Computed values

## rhombohedral InNa2SbBr6 in R3, rhombohedral
TASK results
remark: doubtful
conduction-band effective mass: 1.22 m₀

## NaIrTe2 in P-3m1
r2SCAN results
conduction-band effective mass: 0.26 m₀

## tetragonal ZnNaKTe2 in I-4m2, tetragonal
vdW-DF3-opt1 results
conduction-band effective mass: 0.14 m₀

## MgCdB4C4 in P2/m
SOGGA results
conduction-band effective mass: 0.53 m₀

## monoclinic Sc3LuC2Cl4 in Pm, monoclinic
r2SCAN+D3(BJ) results
remark: doubtful
conduction-band effective mass: 0.60 m₀

## rhombohedral Ta2Sr3O8 in R-3m, rhombohedral
LDA results
conduction-band effective mass: 0.42 m₀

## In3Ga2PAs4 in Imm2
HSE06 results
conduction-band effective mass: 0.04 m₀

## rock-salt strontium oxide in Fm-3m, cubic, at 8 GPa
r2SCAN results
conduction-band effective mass: 0.49 m₀
observed: SrO (Fm-3m) at ambient pressure: electron mass = 0.77 m_e (polaron, Hall mobility)

## trigonal Al3PAsSb in P3m1, trigonal
HISS results
conduction-band effective mass: 0.34 m₀

## orthorhombic Al3Ga3P4Sb2 in Pmm2, orthorhombic
r2SCAN results
remark: doubtful
conduction-band effective mass: 0.33 m₀

## PbZn3Se2Te2 in R3m
HSEsol results
conduction-band effective mass: 0.51 m₀

## monoclinic Mg2Si2PSb3 in C2, monoclinic
PBEsol results
conduction-band effective mass: 0.26 m₀

## monoclinic Ga2Al2InPAs4 in Cm, monoclinic
PBEsol results
conduction-band effective mass: 0.07 m₀

## orthorhombic Cd3Hg2S2Te3 in Imm2, orthorhombic
HSE06 results
conduction-band effective mass: 0.07 m₀

## tetragonal Al5As4Sb in I-4m2, tetragonal
r2SCAN results
remark: doubtful
conduction-band effective mass: 0.35 m₀

## monoclinic GaTlMg2Li2O6 in C2, monoclinic
optB86b-vdW results
conduction-band effective mass: 0.31 m₀